Compound; System; Theory; Remark; Total Bader charge of the molecule [e]; Proportion of the isolated molecule's spin that remains localised on it; Bond length of the molecule [Å]; Greatest distance moved by any atom of the glass [Å]; Distortion energy of the glass matrix [eV]
amorphous Sc2O3; one triplet O2 molecule, at one cell's lowest site, centred 1.01 Å from the nearest atom of the undisturbed glass, closest contact O to Sc 2.21 Å, at rest; r²SCAN+rVV10; "a learned potential made the glass; bonds of the glass change; the search can miss sites where the gas takes an electron or reacts; the gas is partly an ion, which semilocal DFT favours; some of the gas's spin passes to the glass"; -0.96; 0.41; 1.351; 1.58; 2.93